DFT (PBEsol) predicts that iron(II) oxide [P6_3/mmc] (remark: doubtful) has a magnetization M of 2.00 μB/atom.